## ordered Zr0.5Ti0.5Si (Pmc2_1), superlattice period 4 + 4
PBEsol results
crystallographic density Dx: 5.078 g/cm3
mean nearest-neighbor separation: 2.525 Å
unit cell dimension a: 3.701 Å
length of lattice vector b: 10.24 Å
c-axis lattice parameter: 6.740 Å
average bond length from Ti to its 7 closest atoms: 2.643 Å

## ordered In0.5Al0.5N (I-42d)
PBE results
unit cell dimension a: 4.745 Å
c-axis lattice parameter: 9.276 Å
crystallographic density Dx: 5.401 g/cm3
mean nearest-neighbor separation: 1.980 Å
average bond length from Al to its 4 closest atoms: 1.912 Å

## Ti2TaVMo2 (Imm2), superlattice period 1 + 1
PBEsol results
D(E) averaged from about 0.4 eV below to about 0.4 eV above EF: 0.873 states/eV per atom

## In2Al4As4BiP (P3m1), superlattice period 1 + 1
PET-OMat-S (machine-learned potential) results
bulk modulus: 56 GPa